- decomposition of SiBr$_{3}$N(CH$_{3}$)$_{2}$* into SiBr$_{2}$N(CH$_{3}$)$_{2}$* and Br* over the Mo/Si-terminated (110) facet of MoSi$_{2}$ in its tetragonal phase: rev-vdW-DF2 (remark: further bonds break past the saddle) d(Si–Br) at the transition state for the bond being cleaved 3.75 Å, modulus of the imaginary harmonic frequency of the transition structure on a rigid slab 16 cm-1, net Bader charge of the adsorbate at the transition state -0.90 e, ZPE correction to the forward barrier 0.02 eV